Computed values

crystal, system, method, remark, "log10 of the equilibrium fractional coverage by the intact molecule at 250 °C, ignoring reactions"
"methylated amorphous SiO2 (a model of SiOCH), with 2.8 Si-CH3 and 1.4 OH per nm²", "(dimethylamino)dimethyl(octyl)silane adsorbed, 2.90 nm² cell, gas at 10 Pa", transition-state theory on r2SCAN+rVV10, not checked against measurements; one patch of a glass that a learned potential made; the slab may have a lower form, -6.9